Calculated properties

formula & case & theory & remark & average AIM (Bader) charge of Al [e] & average AIM (Bader) charge of Hf [e] & average AIM (Bader) charge of O [e] \\
\hline
P42/nmc-phase HfO$_{2}$ whose cation sites are 6.25% Al and whose O sites are 1.56% vacant, the vacancies compensating the dopant & stress-free, one quasi-random Hf30Al2O63 cell & r²SCAN+rVV10 & the tetragonal cell is distorted, and is tetragonal only on average & 2.58 & 2.73 & -1.38 \\